{"compound": "glassy InGaZnO4", "system": "O atom (bonded to 2 Ga and 1 Zn; 2.85 Å from the defect) at an O vacancy holding two H (charge 0; as two H on metals; the missing O was bonded to 1 Ga and 2 Zn; nearest metals Zn at 1.5 Å, Zn at 2.7 Å, Zn at 2.8 Å, Zn at 3.5 Å and Ga at 3.5 Å)", "method": "LAK on r²SCAN geometries", "remark": "such values missed their lab check; a learned potential made the glass; the structure isn't a minimum in HSE06; includes a lasting rearrangement of the glass", "oxygen-17 quadrupolar coupling C_Q [MHz]": 4.92}